Calculated properties

| Compound | Space group | System | Method | Remark | Substitution energy E_sub [eV] |
|---|---|---|---|---|---|
| monoclinic Ba₂ZnNAs | P2₁/m, #11 | indium substituting for zinc (In_Zn), on 1 of 8 sublattice sites | AM05 | doubtful: it includes the strain energy of another functional's geometry | 0.68 |